{"formula": "Ni2CoTe2", "sg": "Ibam", "case": "(010) slab, 5.2 Å film", "xc": "r2SCAN meta-GGA", "mean nearest-neighbour distance [angstrom]": 2.523, "separation of the film's two opposite outermost atomic planes [angstrom]": 3.211, "shortest nearest-neighbor distance [angstrom]": 2.518}
{"formula": "CdI2", "sg": "R-3m", "case": "sheet, 1 layer", "xc": "r²SCAN+D3(BJ)", "reciprocal of the direction-averaged inverse hole effective mass [m_e]": 0.930}